Computed values

Crystal  Theory  Remark  Thermochemical threshold energy at 0 K [eV]
gas-phase dissociative ionization e⁻ + SnHEt3 → SnEt3⁺ + H + 2 e⁻  ωB97M-V//ωB97X-D3(BJ)  not checked against measurements  9.32
the gas-phase dissociative electron attachment e⁻ + Ir(O2CH)2 → Ir(O2CH)⁻ (rearranged) + O2CH  B2GP-PLYP-D3(BJ)//ωB97X-D3(BJ)  not checked against measurements; a ground state's spin is unsure; spin-contaminated  3.18
the gas-phase dissociative electron attachment e⁻ + OH → O + H⁻  r²SCAN-D4//ωB97X-D3(BJ)  not checked against measurements  3.75
the gas-phase dissociative ionization e⁻ + AlCl2(NHMe) → AlCl2⁺ + NHMe + 2 e⁻  B2GP-PLYP-D3(BJ)//ωB97X-D3(BJ)  not checked against measurements  12.07
dissociative (e,2e) ionization of gas-phase SiF(OH)2 to OH⁺ and neutral SiF(OH)  PBE0-D3(BJ)//ωB97X-D3(BJ)  not checked against measurements  16.38
dissociative electron ionisation of an isolated Pt(CO)2(PF3) molecule into Pt(CO)(PF3)⁺, neutral CO and 2 outgoing electrons  ωB97M-V//ωB97X-D3(BJ)  not checked against measurements; far from the other functionals  9.54
gas-phase ion-pair formation e⁻ + HfCp2F2 → HfCpF2⁺ + Cp⁻ + e⁻  ωB97M-V//ωB97X-D3(BJ)  not checked against measurements  8.96
gas-phase dissociative ionization e⁻ + SiCpF3 → SiF3 + Cp⁺ + 2 e⁻  PBE0-D3(BJ)//ωB97X-D3(BJ)  not checked against measurements  11.59
the gas-phase ion-pair formation e⁻ + CoBr(CO)2 → Co(CO)2⁺ + Br⁻ + e⁻  r²SCAN-D4//ωB97X-D3(BJ)  not checked against measurements  7.38
the gas-phase dissociative electron attachment e⁻ + GaEtCl → GaCl⁻ + C2H5  B2GP-PLYP-D3(BJ)//ωB97X-D3(BJ)  not checked against measurements  0.51
gas-phase dissociative ionization e⁻ + AlH2(vinyl) → AlH(vinyl) + H⁺ + 2 e⁻  PBE0-D3(BJ)//ωB97X-D3(BJ)  not checked against measurements  17.05
electron-attachment-induced fragmentation of vapor-phase CH2BrI into CH2I⁻ and neutral Br  PBE0-D3(BJ)//ωB97X-D3(BJ)  not checked against measurements  1.74